Computed values

With r2SCAN+rVV10, we obtain for the band of the rock of CH3 bonded to Si (18 modes per cell) on Si(111), with one CH3 on each top Si atom (1.2 nm² cell) (remark: not checked against measurements; this method's intensities are noisy on Si and Ge, and weak ones by twofold or more) an infrared intensity I⊥ (per cell, field perpendicular to the surface plane) of 0.8 km/mol.